DFT results

CsCl-type LaSb in Pm-3m
functional: PBEsol
near-Fermi-level density of states (DOS, window half-width ≈ 0.2 eV): 0.859 states/eV per atom
⟨vF⟩: 3.537 10⁵ m/s

Y₃RuSn₃Ge₂ (yttrium ruthenium tin germanide) in P6̄2m
functional: r2SCAN+rVV10
near-Fermi-level density of states (DOS, window half-width ≈ 0.2 eV): 0.504 states/eV per atom

intermetallic Mn₂In in Cmcm
functional: LDA
remark: not the ground state
near-Fermi-level density of states (DOS, window half-width ≈ 0.2 eV): 0.910 states/eV per atom
spin polarisation of the electronic states near the Fermi level: -0.42 %
highest spin moment of any atom: 2.905 μB

intermetallic CuSnBi in I4mm
functional: HSE06
near-Fermi-level density of states (DOS, window half-width ≈ 0.2 eV): 0.337 states/eV per atom